Simulation summary

Calculations on Ba₂CaCu₂Si₂ in #164 with r2SCAN+rVV10 yield a net magnetization of 0.12 μ_B/atom.
With HSE06+D3, we obtain for Cd₆(OH)S₅Cl in #11 a net magnetization of 0.00 μ_B/atom.